Relaxed structures from a DFT study of Ti on Mg's site in MgZnSe2 (P-4m2)

They can include metastable forms and reference structures, such as a clean host or a free molecule. Learned potentials proposed many of the starting structures, and made any amorphous part.

A periodic cell (Mg11Se24TiZn12, net moment 2 μB), relaxed in HSE06:
48
Lattice="-4.0806 -8.1612 -5.8158 4.0806 -8.1612 5.8158 -8.1612 4.0806 5.8158" pbc="T T T"
Zn -2.036 -10.21 -2.898
Zn -6.123 -6.113 -2.9
Zn -2.037 -6.11 -2.897
Se -2.032 -12.253 -1.519
Se -6.125 -8.16 -1.523
Se -2.036 -8.16 -1.527
Se -6.121 -4.074 -1.512
Se -2.035 -4.069 -1.517
Mg -4.077 -8.156 -0.009
Ti -12.239 -4.081 0.001
Mg -8.166 -4.079 -0.003
Mg -4.076 -4.079 0
Se 0.002 -14.268 1.537
Se -4.073 -10.197 1.505
Se -0.004 -10.203 1.507
Se -8.166 -6.118 1.517
Se -4.082 -6.12 1.517
Se -0.003 -6.119 1.509
Se 0.001 -2.054 1.538
Se -8.167 -2.041 1.52
Se -4.079 -2.038 1.52
Zn -6.114 -10.199 2.889
Zn -2.038 -10.202 2.903
Zn -6.122 -6.122 2.904
Zn -2.039 -6.121 2.903
Zn -6.123 -2.04 2.903
Zn -2.045 -2.048 2.917
Se -6.109 -12.243 4.269
Se -6.124 -8.166 4.287
Se -2.046 -8.163 4.292
Se 2.034 -8.163 4.27
Se -6.122 -4.081 4.291
Se -2.045 -4.088 4.302
Se -6.125 0.004 4.288
Mg -8.156 -8.164 5.813
Mg -4.085 -8.167 5.809
Mg 0.004 -8.168 5.802
Mg -8.16 -4.081 5.812
Mg -4.086 -4.084 5.817
Mg 0.005 -4.084 5.812
Mg -8.16 0.003 5.813
Mg -4.087 0.004 5.811
Se -4.081 -6.128 7.329
Se 0.011 -6.132 7.324
Se -4.08 -2.037 7.328
Zn -6.125 -6.126 8.707
Zn -2.032 -6.126 8.703
Zn -6.124 -2.038 8.708

A periodic cell (Mg11Se24TiZn12, charge -2, net moment 2 μB), relaxed in HSE06:
48
Lattice="-4.0806 -8.1612 -5.8158 4.0806 -8.1612 5.8158 -8.1612 4.0806 5.8158" pbc="T T T"
Zn -2.113 -10.138 -2.994
Zn -6.107 -6.107 -2.883
Zn -2.018 -6.131 -2.861
Se -2.168 -12.11 -1.554
Se -6.1 -8.161 -1.53
Se -2.028 -8.166 -1.52
Se -1.977 -4.076 -1.53
Se -6.086 -4.035 -1.541
Mg -4.122 -12.13 0.048
Mg -4.061 -8.247 0.036
Mg -8.098 -4.099 -0.003
Mg -4.038 -4.072 -0.048
Mg -0.008 -8.1 0.058
Mg 0.019 -4.073 0.062
Se -0.007 -10.277 1.387
Se -0.023 -1.871 1.376
Se -8.172 -6.137 1.502
Se -4.087 -6.114 1.458
Se 0.066 -6.088 1.539
Se -8.161 -2.05 1.505
Se -4.084 -2.058 1.521
Se 0.025 -14.221 1.609
Se -4.183 -10.181 1.607
Zn -2.064 -10.191 2.747
Zn -1.979 -6.106 2.79
Zn -6.113 -6.099 2.855
Zn -6.12 -2.07 2.915
Zn -1.985 -2.029 2.863
Zn -6.973 -10.258 3.626
Se 1.884 -8.352 4.232
Se -2.051 -8.161 4.221
Se -2.04 -4.082 4.247
Se -5.984 -12.408 4.279
Se -6.063 -8.056 4.301
Se -6.151 -4.097 4.282
Se -6.129 -0.026 4.273
Ti -8.191 -11.971 5.589
Mg -8.209 -8.306 5.659
Mg -4.044 -8.177 5.776
Mg -0.056 -8.197 5.785
Mg -4.075 -4.081 5.77
Mg -4.075 -0.023 5.792
Se -4.119 -2.055 7.201
Se -4.047 -6.139 7.291
Se 0.054 -6.132 7.267
Zn -6.158 -6.216 8.594
Zn -1.993 -6.196 8.653
Zn -5.318 -2.078 9.489

A periodic cell (Mg11Se24TiZn12, charge -4, net moment 4 μB), relaxed in HSE06:
48
Lattice="-4.0806 -8.1612 -5.8158 4.0806 -8.1612 5.8158 -8.1612 4.0806 5.8158" pbc="T T T"
Zn -2.117 -10.099 -3.008
Zn -6.137 -6.067 -2.83
Zn -2.013 -6.139 -2.838
Se -2.17 -12.076 -1.571
Se -6.113 -8.173 -1.521
Se -2.015 -8.167 -1.478
Se -1.986 -4.074 -1.5
Se -6.17 -3.986 -1.457
Mg -4.107 -12.167 0.041
Mg -4.08 -8.242 0.025
Mg -8.285 -4.062 -0.001
Mg -4.064 -4.034 -0.048
Mg 0.015 -8.136 0.072
Mg 0.022 -4.022 0.077
Se -0.056 -10.341 1.349
Se 0.033 -1.8 1.34
Se -4.071 -6.097 1.436
Se -8.162 -6.115 1.49
Se 0.066 -6.089 1.512
Se -8.168 -2.031 1.519
Se -4.046 -2.045 1.537
Se -4.205 -10.192 1.576
Se 0.015 -14.185 1.734
Zn -2.092 -10.225 2.75
Zn -6.098 -6.056 2.835
Zn -1.967 -6.121 2.801
Zn -1.901 -2.047 2.844
Zn -6.104 -2.032 2.881
Zn -6.965 -10.247 3.653
Se -6.021 -12.474 4.146
Se -2.024 -8.182 4.202
Se 1.988 -8.44 4.276
Se -6.052 -8.006 4.276
Se -6.135 -4.064 4.276
Se -2.037 -4.115 4.262
Se -6.123 -0.023 4.288
Ti -8.081 -11.815 5.634
Mg -8.203 -8.444 5.635
Mg -4.031 -8.194 5.749
Mg 0.009 -8.222 5.75
Mg -4.069 -4.083 5.792
Mg -4.072 -0.029 5.809
Se 0.084 -6.17 7.229
Se -4.16 -2.058 7.228
Se -4.107 -6.17 7.255
Zn -2.003 -6.258 8.552
Zn -6.215 -6.228 8.574
Zn -5.333 -2.107 9.588

A periodic cell (Mg11Se24TiZn12, charge -3, net moment 3 μB), relaxed in HSE06:
48
Lattice="-4.0806 -8.1612 -5.8158 4.0806 -8.1612 5.8158 -8.1612 4.0806 5.8158" pbc="T T T"
Zn -2.156 -10.112 -3.022
Zn -6.103 -6.118 -2.865
Zn -1.978 -6.123 -2.814
Se -2.187 -12.077 -1.588
Se -6.112 -8.173 -1.508
Se -2.022 -8.174 -1.507
Se -1.965 -4.058 -1.516
Se -6.115 -4.029 -1.52
Mg -4.037 -4.058 -0.058
Mg -4.102 -12.145 0.042
Mg -4.06 -8.251 0.038
Mg -8.168 -4.093 -0.024
Mg -0.004 -8.126 0.063
Mg 0.026 -4.027 0.07
Se -0.046 -10.335 1.327
Se -0.037 -1.809 1.344
Se -8.176 -6.124 1.502
Se -4.081 -6.105 1.451
Se 0.054 -6.085 1.511
Se -8.15 -2.05 1.504
Se -4.071 -2.047 1.519
Se -4.191 -10.191 1.607
Se 0.055 -14.164 1.729
Zn -2.061 -10.205 2.737
Zn -1.972 -6.116 2.797
Zn -6.112 -6.085 2.853
Zn -6.109 -2.065 2.909
Zn -1.951 -2.026 2.852
Zn -6.995 -10.263 3.695
Se 1.944 -8.427 4.173
Se -2.013 -8.174 4.226
Se -2.04 -4.086 4.249
Se -6.06 -12.466 4.301
Se -6.058 -8.029 4.296
Se -6.142 -4.088 4.287
Se -6.125 -0.033 4.273
Ti -8.233 -11.793 5.644
Mg -8.232 -8.423 5.623
Mg 0.052 -8.202 5.741
Mg -4.033 -8.183 5.756
Mg -4.071 -4.08 5.791
Mg -4.092 -0.031 5.815
Se 0.085 -6.152 7.248
Se -4.121 -2.059 7.229
Se -4.04 -6.159 7.269
Zn -6.187 -6.246 8.531
Zn -1.972 -6.194 8.635
Zn -5.365 -2.088 9.521

A periodic cell (Mg11Se24TiZn12, charge -1, net moment 3 μB), relaxed in HSE06:
48
Lattice="-4.0806 -8.1612 -5.8158 4.0806 -8.1612 5.8158 -8.1612 4.0806 5.8158" pbc="T T T"
Zn -2.049 -10.213 -2.88
Zn -6.091 -6.111 -2.888
Zn -2.034 -6.095 -2.872
Se -2.032 -12.274 -1.525
Se -6.115 -8.157 -1.503
Se -2.036 -8.156 -1.517
Se -6.127 -4.068 -1.494
Se -2.039 -4.043 -1.506
Mg -4.059 -12.259 -0.001
Mg -4.067 -8.164 0
Mg -0.004 -8.16 -0.004
Mg -8.19 -4.076 0.001
Mg -4.077 -4.07 0.008
Mg -0.002 -4.044 -0.003
Se 0.021 -14.269 1.545
Se -4.069 -10.21 1.503
Se -0.015 -10.211 1.485
Se -8.174 -6.118 1.516
Se -4.089 -6.119 1.516
Se -0.02 -6.106 1.483
Se -8.165 -2.038 1.52
Se -4.071 -2.034 1.532
Se 0.007 -2.027 1.534
Zn -6.119 -10.225 2.881
Zn -2.033 -10.207 2.901
Zn -6.133 -6.129 2.903
Zn -2.04 -6.128 2.901
Zn -6.122 -2.036 2.905
Zn -2.02 -2.043 2.925
Se 2.019 -8.167 4.244
Se -6.14 -12.245 4.289
Se -6.128 -8.179 4.285
Se -2.037 -8.167 4.3
Se -6.122 -4.084 4.296
Se -2.03 -4.096 4.303
Se -6.126 0.011 4.292
Mg -8.164 -8.185 5.809
Mg -4.087 -8.175 5.801
Mg 0.021 -8.169 5.806
Ti 4.034 -8.143 5.812
Mg -4.076 -4.091 5.808
Mg -4.087 0.008 5.81
Se -4.071 -6.134 7.312
Se 0.034 -6.137 7.33
Se -4.084 -2.044 7.308
Zn -6.126 -6.121 8.684
Zn -2.021 -6.108 8.697
Zn -6.136 -2.051 8.688

A periodic cell (Mg11Se24TiZn12, charge +2), relaxed in DD-RSH-CAM:
48
Lattice="-4.0806 -8.1612 -5.8158 4.0806 -8.1612 5.8158 -8.1612 4.0806 5.8158" pbc="T T T"
Zn -6.226 -6.152 -2.859
Se -2.068 -12.209 -1.506
Se -6.103 -8.176 -1.507
Se -2.048 -8.168 -1.483
Se -6.152 -4.101 -1.529
Se -2.081 -4.12 -1.52
Mg -4.113 -12.203 0.001
Mg -4.085 -8.177 0.037
Mg -8.144 -4.09 0.04
Mg -4.122 -4.12 -0.003
Ti -0.005 -0.002 -0.001
Se -0.013 -14.397 1.431
Se 0.002 -1.935 1.419
Se 0.005 -10.212 1.53
Se -8.14 -6.141 1.492
Se -4.074 -6.133 1.511
Se 0.022 -6.109 1.518
Se -4.098 -2.055 1.467
Se -8.15 -2.025 1.477
Se -4.09 -10.213 1.552
Zn -2.04 -10.194 2.929
Zn -6.14 -10.084 2.879
Zn -10.097 -6.087 2.938
Zn -6.1 -6.107 2.91
Zn -2.038 -6.117 2.896
Zn -10.099 -2.085 2.939
Zn -6.12 -2.061 2.896
Zn -2.146 -2.025 2.925
Se -6.107 -8.136 4.336
Se -1.983 -8.148 4.301
Se -6.129 -4.078 4.302
Se -2.022 -4.061 4.267
Se -6.115 -0.022 4.311
Se -6.249 -12.241 4.383
Se 2.164 -8.16 4.371
Mg -8.165 -8.125 5.776
Mg -4.033 -8.145 5.791
Mg -8.141 -4.084 5.828
Mg -4.072 -4.07 5.764
Mg -8.174 -0.042 5.757
Mg -4.072 -0.015 5.807
Mg -0.009 -8.145 5.864
Se -4.077 -6.097 7.296
Se -0.035 -6.083 7.326
Se -4.067 -2.057 7.312
Zn -6.093 -6.23 8.662
Zn -2.079 -6.22 8.688
Zn -6.088 -1.929 8.666

A periodic cell (Mg11Se24TiZn12, charge +1, net moment 1 μB), relaxed in DD-RSH-CAM:
48
Lattice="-4.0806 -8.1612 -5.8158 4.0806 -8.1612 5.8158 -8.1612 4.0806 5.8158" pbc="T T T"
Zn -6.176 -6.135 -2.883
Se -2.043 -12.232 -1.499
Se -6.121 -8.168 -1.504
Se -2.036 -8.163 -1.488
Se -6.148 -4.09 -1.514
Se -2.059 -4.093 -1.505
Mg -4.093 -12.224 -0.002
Mg -4.083 -8.166 0.012
Mg -8.172 -4.084 0.011
Mg -4.108 -4.099 -0.002
Se -0.004 -14.341 1.505
Se -4.082 -10.204 1.519
Se 0.004 -10.214 1.511
Se -8.156 -6.125 1.497
Se -4.078 -6.126 1.507
Se 0.013 -6.107 1.508
Se -8.162 -2.035 1.486
Se -4.089 -2.043 1.484
Se 0.003 -1.988 1.498
Zn -2.038 -10.202 2.912
Zn -6.128 -10.144 2.885
Zn -10.147 -6.106 2.933
Zn -6.112 -6.113 2.909
Zn -2.037 -6.118 2.898
Zn -10.151 -2.058 2.93
Zn -6.125 -2.05 2.898
Zn -2.093 -2.037 2.918
Se -6.186 -12.243 4.304
Se -6.116 -8.153 4.319
Se -2.006 -8.158 4.3
Se 2.111 -8.163 4.303
Se -6.124 -4.077 4.305
Se -2.034 -4.074 4.294
Se -6.127 -0.006 4.306
Mg -8.155 -8.159 5.805
Mg -4.053 -8.16 5.794
Mg 0.012 -8.158 5.821
Mg -8.145 -4.08 5.827
Mg -4.078 -4.075 5.792
Mg -8.168 -0.007 5.794
Mg -4.086 0 5.808
Ti -8.158 4.079 5.817
Se -4.08 -6.118 7.298
Se -0.012 -6.112 7.311
Se -4.074 -2.04 7.308
Zn -6.107 -6.176 8.689
Zn -2.059 -6.171 8.691
Zn -6.103 -1.986 8.693

A periodic cell (Mg11Se24TiZn12, net moment 2 μB), relaxed in DD-RSH-CAM:
48
Lattice="-4.0806 -8.1612 -5.8158 4.0806 -8.1612 5.8158 -8.1612 4.0806 5.8158" pbc="T T T"
Zn -2.031 -10.213 -2.892
Zn -6.127 -6.11 -2.894
Zn -2.032 -6.108 -2.892
Se -2.032 -12.255 -1.502
Se -6.125 -8.16 -1.507
Se -2.036 -8.16 -1.511
Se -6.116 -4.071 -1.497
Se -2.035 -4.068 -1.5
Mg -4.077 -8.155 -0.01
Ti -12.24 -4.08 0
Mg -8.156 -4.078 -0.001
Mg -4.075 -4.079 0.002
Se 0.002 -14.238 1.541
Se -4.07 -10.196 1.487
Se -0.007 -10.199 1.492
Se -8.164 -6.118 1.503
Se -4.082 -6.12 1.502
Se -0.006 -6.124 1.493
Se 0.001 -2.084 1.542
Se -8.166 -2.04 1.505
Se -4.08 -2.039 1.506
Zn -6.11 -10.194 2.883
Zn -2.039 -10.202 2.903
Zn -6.121 -6.122 2.904
Zn -2.04 -6.121 2.904
Zn -2.05 -2.051 2.923
Zn -6.123 -2.041 2.903
Se -6.078 -12.243 4.266
Se -6.123 -8.165 4.301
Se -2.05 -8.163 4.304
Se 2.003 -8.164 4.266
Se -6.122 -4.081 4.305
Se -2.046 -4.091 4.32
Se -6.125 0.003 4.302
Mg -8.155 -8.155 5.813
Mg -4.086 -8.167 5.808
Mg -0.007 -8.169 5.802
Mg -8.16 -4.081 5.81
Mg -4.087 -4.084 5.817
Mg 0.005 -4.084 5.812
Mg -8.159 -0.006 5.813
Mg -4.087 0.005 5.811
Se -4.081 -6.129 7.313
Se 0.013 -6.132 7.306
Se -4.08 -2.037 7.312
Zn -6.129 -6.13 8.702
Zn -2.03 -6.131 8.698
Zn -6.128 -2.033 8.703

A periodic cell (Mg11Se24TiZn12, charge -1, net moment 3 μB), relaxed in DD-RSH-CAM:
48
Lattice="-4.0806 -8.1612 -5.8158 4.0806 -8.1612 5.8158 -8.1612 4.0806 5.8158" pbc="T T T"
Zn -2.039 -10.212 -2.879
Zn -6.103 -6.11 -2.88
Zn -2.026 -6.097 -2.872
Se -2.033 -12.269 -1.508
Se -6.115 -8.158 -1.484
Se -2.038 -8.157 -1.498
Se -6.123 -4.067 -1.479
Se -2.043 -4.048 -1.49
Mg -4.063 -12.257 -0.001
Mg -4.069 -8.163 0.004
Mg -8.173 -4.076 0.006
Mg -4.079 -4.071 0.011
Se 0.016 -14.237 1.543
Se -4.068 -10.211 1.487
Se -0.015 -10.205 1.472
Se -8.171 -6.12 1.499
Se -4.088 -6.119 1.499
Se -0.021 -6.112 1.47
Se 0.004 -2.063 1.535
Se -8.163 -2.036 1.503
Se -4.073 -2.035 1.514
Zn -6.118 -10.214 2.875
Zn -2.034 -10.206 2.903
Zn -6.13 -6.126 2.903
Zn -2.042 -6.128 2.902
Zn -6.122 -2.038 2.906
Zn -2.032 -2.045 2.932
Se -6.102 -12.244 4.283
Se -6.125 -8.175 4.3
Se -2.043 -8.167 4.313
Se 1.992 -8.166 4.252
Se -6.121 -4.083 4.311
Se -2.029 -4.097 4.32
Se -6.124 0.008 4.307
Mg -8.16 -8.167 5.804
Mg -4.086 -8.175 5.8
Mg 0.002 -8.17 5.809
Ti 4.051 -8.146 5.813
Mg -8.162 -4.079 5.809
Mg -4.077 -4.091 5.804
Mg -8.161 0.019 5.808
Mg -4.087 0.008 5.81
Se -4.073 -6.133 7.294
Se 0.031 -6.135 7.313
Se -4.084 -2.044 7.291
Zn -6.127 -6.128 8.68
Zn -2.023 -6.12 8.691
Zn -6.137 -2.043 8.683

A periodic cell (Mg11Se24TiZn12, charge -2, net moment 2 μB), relaxed in DD-RSH-CAM with forces of up to 0.13 eV/Å left:
48
Lattice="-4.0806 -8.1612 -5.8158 4.0806 -8.1612 5.8158 -8.1612 4.0806 5.8158" pbc="T T T"
Zn -2.105 -10.138 -2.987
Zn -6.114 -6.102 -2.877
Zn -2.012 -6.127 -2.855
Se -2.181 -12.107 -1.534
Se -6.1 -8.158 -1.516
Se -2.027 -8.163 -1.5
Se -1.975 -4.07 -1.513
Se -6.081 -4.03 -1.525
Mg -4.065 -8.249 0.039
Mg -8.089 -4.099 -0.003
Mg -4.035 -4.072 -0.047
Mg -4.132 -12.127 0.054
Mg -0.003 -8.1 0.06
Mg 0.024 -4.086 0.06
Se -0.013 -10.277 1.37
Se -4.081 -6.114 1.443
Se -0.024 -1.91 1.389
Se -8.167 -6.137 1.488
Se 0.077 -6.092 1.533
Se -4.087 -2.058 1.507
Se -8.159 -2.05 1.49
Se 0.024 -14.197 1.616
Se -4.197 -10.178 1.602
Zn -2.069 -10.191 2.749
Zn -1.975 -6.108 2.793
Zn -6.108 -6.098 2.854
Zn -6.121 -2.069 2.916
Zn -1.995 -2.033 2.873
Zn -6.96 -10.251 3.599
Se 1.858 -8.346 4.23
Se -2.055 -8.163 4.233
Se -5.957 -12.4 4.277
Se -6.052 -8.051 4.315
Se -6.153 -4.098 4.295
Se -2.042 -4.087 4.262
Se -6.128 -0.022 4.283
Ti -8.19 -12.003 5.606
Mg -8.208 -8.301 5.65
Mg -4.04 -8.175 5.778
Mg -0.066 -8.199 5.783
Mg -4.078 -4.086 5.766
Mg -4.076 -0.02 5.788
Se 0.055 -6.133 7.248
Se -4.119 -2.057 7.171
Se -4.047 -6.138 7.28
Zn -6.163 -6.214 8.589
Zn -1.989 -6.192 8.649
Zn -5.333 -2.073 9.458

A periodic cell (Mg11Se24TiZn12, charge -4, net moment 4 μB), relaxed in DD-RSH-CAM:
48
Lattice="-4.0806 -8.1612 -5.8158 4.0806 -8.1612 5.8158 -8.1612 4.0806 5.8158" pbc="T T T"
Zn -6.151 -6.045 -2.847
Se -2.166 -12.053 -1.561
Se -6.111 -8.164 -1.516
Se -1.997 -4.094 -1.498
Se -2.02 -8.151 -1.443
Se -6.179 -3.987 -1.426
Mg -4.092 -12.156 0.046
Mg -8.141 -8.18 0.005
Mg -4.086 -8.246 0.036
Mg -8.314 -4.049 0.015
Mg -4.059 -4.04 -0.046
Mg 0.025 -8.138 0.071
Mg 0.003 -4.06 0.085
Se -0.073 -10.344 1.335
Se -4.054 -6.097 1.427
Se 0.008 -1.861 1.375
Se -8.134 -6.109 1.486
Se 0.106 -6.111 1.53
Se -4.035 -2.051 1.531
Se -8.146 -2.01 1.504
Se -4.241 -10.192 1.582
Se -0.006 -14.183 1.702
Zn -2.107 -10.245 2.747
Zn 1.931 -10.316 2.764
Zn -6.078 -6.058 2.847
Zn -1.95 -6.112 2.798
Zn -10.251 -5.984 2.806
Zn -10.173 -2.075 2.938
Zn -1.928 -2.052 2.863
Zn -6.096 -1.985 2.88
Zn -6.927 -10.235 3.617
Se -6.008 -12.482 4.122
Se -2.008 -8.186 4.187
Se 1.96 -8.42 4.289
Se -6.029 -8.004 4.31
Se -2.036 -4.109 4.287
Se -6.138 -4.043 4.27
Se -6.121 -0.002 4.34
Ti -8.06 -11.923 5.645
Mg -8.206 -8.432 5.621
Mg -3.985 -8.178 5.753
Mg -0.018 -8.218 5.769
Mg -4.086 -4.087 5.779
Se -4.134 -6.156 7.246
Se 0.076 -6.161 7.214
Se -4.147 -2.063 7.206
Zn -2.024 -6.293 8.525
Zn -5.364 -2.091 9.526

A periodic cell (Mg11Se24TiZn12, charge -3, net moment 3 μB), relaxed in DD-RSH-CAM with forces of up to 0.14 eV/Å left:
48
Lattice="-4.0806 -8.1612 -5.8158 4.0806 -8.1612 5.8158 -8.1612 4.0806 5.8158" pbc="T T T"
Zn -6.071 -6.238 -3.083
Zn -2.102 -10.115 -2.976
Se -6.099 -4.137 -1.581
Se -2.251 -12.074 -1.527
Se -6.081 -8.159 -1.504
Se -2.006 -8.146 -1.479
Se -1.959 -4.058 -1.47
Mg -4.074 -4.074 -0.064
Mg -8.094 -4.104 -0.034
Mg -4.2 -12.09 0.079
Mg -4.053 -8.238 0.052
Mg 0.008 -8.142 0.08
Mg 0.059 -4.063 0.09
Se -0.09 -10.357 1.316
Se -0.01 -1.887 1.402
Se -8.148 -6.126 1.51
Se -4.04 -6.107 1.465
Se 0.088 -6.104 1.532
Se -8.086 -2.059 1.484
Se -4.066 -2.05 1.49
Se -4.205 -10.149 1.65
Se 0.171 -14.151 1.656
Zn -2.069 -10.214 2.809
Zn -1.985 -1.994 2.846
Zn -1.942 -6.153 2.852
Zn -6.076 -6.112 2.868
Zn -6.073 -2.053 2.913
Zn -10.066 -2.009 2.986
Zn -7.015 -10.256 3.612
Se 1.853 -8.386 3.999
Se -2.067 -4.082 4.246
Se -1.921 -8.192 4.306
Se -6.041 -8.062 4.326
Se -6.153 -4.094 4.298
Se -6.12 0 4.284
Se -6.13 -12.389 4.456
Mg -8.247 -8.403 5.585
Ti 3.781 -7.834 5.69
Mg -3.984 -8.193 5.751
Mg 0.215 -8.127 5.844
Mg -4.086 -4.106 5.762
Mg -4.063 0.013 5.774
Se -4.078 -2.048 7.14
Se -4.079 -6.165 7.255
Se -0.072 -6.058 7.3
Zn -6.223 -6.323 8.488
Zn -2.077 -6.079 8.717
Zn -5.422 -2.045 9.361
